Calculated properties

Calculations on a neutral niobium vacancy (VNb) in Nb2Ti3 (I4/mmm, no. 139) (in the niobium-rich limit, using a cell of 25 atoms) with HSE06 (remark: doubtful: it includes the strain energy of another functional's geometry) yield an E_f of 0.7 eV. With MACE-MPA-0 (machine-learned potential), we obtain for Co6TiSi6 (P6/mmm, no. 191) (remark: without LO-TO splitting) a highest optical phonon frequency at Γ of 453 1/cm. With r²SCAN+SOC, we obtain for CuPd2(101) surface (I4/mmm, no. 139) (13.2 Å thin film) a work function φ of 4.8 eV. With r2SCAN, we obtain for a neutral oxygen vacancy (Vac_O) (site 1 of 3) in V2BeO6 (C2, no. 5) (simulation box of 36 atoms) a net magnetic moment of the simulation cell (spin only) of 2 Bohr magnetons. With r²SCAN+D3(BJ), we obtain for ReW3S7Se (P3m1, no. 156) a unit cell dimension a of 3.167 angstrom and a lattice parameter c of 25.05 angstrom. With HSE06, we obtain for Th2N2Se (P-3m1) a mean atomic volume of 20 Å³ per atom. With optB86b-vdW, we obtain for scandium on the calcium site (ScCa) in CdCaPH (P6_3mc, no. 186) (1 of 8 replaced) (remark: doubtful: it includes the strain energy of another functional's geometry) a substitutional energy of 1.3 eV. With HSE06, we obtain for the (100) surface of SrIn2Bi (Pmmn) (7.3 Å film) (remark: doubtful) a DOS near EF (about ±0.2 eV) of 0.162 states/eV per atom. With PET-OMAD-S (machine-learned potential), we obtain for tungsten on the tantalum site (WTa) (site 2 of 2) in Mo8Ta3 (C2/m, no. 12) (1 of 9 replaced) a substitutional energy of 0.4 eV. Calculations on Ti5In (Amm2) with r2SCAN yield a mean atomic volume of 18 Å³ per atom. Calculations on barium on the lanthanum site (BaLa) (site 1 of 2) in In12La3Mg (P4/mmm, no. 123) (1 of 6 replaced) with PET-OMat-S (machine-learned potential) yield a substitutional energy of 1.1 eV. Calculations on the (11-20) surface of CsMoTeO6 (P312) (10.7 Å film) with MVS yield an electron affinity (EA) of 4.5 eV. Calculations on a neutral tin vacancy (VSn) (site 3 of 3) in Sn6Nb6Sr (P6/mmm, no. 191) (simulation box of 26 atoms) with r2SCAN yield a DOS near EF (about ±0.4 eV) of 0.504 states/eV per atom. Calculations on NiPd2VGe2(001) surface (P2_1/m, no. 11) (21.6 Å thin film) with PBEsol yield a surface energy σ of 2.0 J m-2. With HSE12s, we obtain for the (100) surface of MnFe7 (Cmmm) (4.2 Å film) a net magnetic moment μ of 3.3 μB per atom. Calculations on Al6CuTi7 (P2/m, no. 10) with PBEsol yield a DOS near EF (about ±0.4 eV) of 0.924 states/eV per atom. With PBEsol, we obtain for double perovskite ReLa2LiO6(010) surface (5.7 Å thin film) an electron affinity (EA) of 4.0 eV. Calculations on Si2GeC2 (Cm, no. 8) with MS2 yield a DOS near EF (about ±0.4 eV) of 0.083 states/eV per atom. With r2SCAN, we obtain for Sn3Pd2Mg8(100) surface (Cmmm, no. 65) (13.0 Å thin film) (remark: doubtful) a DOS near EF (about ±0.2 eV) of 0.316 states/eV per atom. Calculations on Nb2HfB4(100) surface (Immm, no. 71) (7.9 Å thin film) with LDA yield a DOS near EF (about ±0.2 eV) of 0.314 states/eV per atom. With rVV10, we obtain for a 2D sheet of Ta2BSe2 (R-3m, no. 166) (2-layer slab) a DOS near EF (about ±0.2 eV) of 0.365 states/eV per atom. With PBEsol, we obtain for ZnPtZr4(100) surface (C2/m, no. 12) (21.7 Å thin film) a calculated bandgap of 0.0 eV. With HSE06, we obtain for a (10-11) film of SrZn2 (about 14 Å thick, with Ca for the outermost Sr) a work function φ of 2.9 eV. Calculations on Bi substituting for Nb (site 2 of 2) in Nb2W2S5Te3 (P3m1) (1 in 6) with LDA yield a DOS near EF (about ±0.4 eV) of 0.486 states/eV per atom.